Simulation summary

## wurtzite GaN, Fe–H defect pair (Fe_Ga–H_i), charge +1, spin 5/2, about C3v symmetry, nucleus: Ga with 4 N at 1.94 to 1.95 Å, 3.32 Å from the atom with the most spin, mean of 6 alike
HSE06 results
remark: the isotropic part lacks core polarization
⁶⁹Ga principal hyperfine coupling constant (smallest in magnitude): 6.73 MHz
gallium-69 hyperfine parameter along the principal axis of second-strongest coupling: 7.25 MHz
⁶⁹Ga A-tensor eigenvalue of largest magnitude: 10.9 MHz